HSE06 run on HfSnPtSe6, vanadium at the tin position in a sheet, 1 in 4 (remark: doubtful) finished: work function φ = 6.2 eV
LDA run on MnGe2 (space group Fmmm) finished: net spin moment = 0.3 Bohr magnetons per atom
rev-vdW-DF2 run on Ni2CuAl3 (space group P4/mmm), (110) surface, 8.2 Å film (remark: doubtful: it includes the strain energy of another functional's geometry) finished: γ_surf = 1.6 J m⁻²
r2SCAN run on monoclinic Ir13AuRh2 (space group Cm), close pair finished: density of states within about 0.4 eV of the Fermi energy = 0.938 states/eV per atom
r2SCAN+SOC run on tetragonal TiTa2(110) slab (space group I4/mmm), 13.9 Å film finished: density of states within about 0.2 eV of the Fermi energy = 1.516 states/eV per atom
PBEsol+DMFT run on Ir3NiSi2 (space group Pmc21) finished: long-time d-shell moment in the paramagnet (maximum over sites) = 0.121 μ_B, maximum instantaneous local moment of a d shell = 1.002 μ_B
r2SCAN run on hexagonal Ti4AuZnC2(11-20) slab (space group P-6m2), 7.6 Å film finished: density of states within about 0.2 eV of the Fermi energy = 0.615 states/eV per atom
SevenNet-l3i5 (machine-learned potential) run on tetragonal SrMg2In9 (space group P4/mmm), neutral point defect C_i, 24-atom cell, from the pure elements (remark: doubtful: it relaxed to a cell whose proportions differ from the given one's by over 8%) finished: E_f = 2.1 eV